Simulation summary

Within LDA, Ir2AlGa (Fm-3m) (remark: doubtful: the average over energy may be far from the value at the Fermi level itself, and can even change the other way) is found to have a density of states within about 0.2 eV of the Fermi level of 0.416 states/eV per atom and a mean Fermi velocity of 3.685 10⁵ m/s.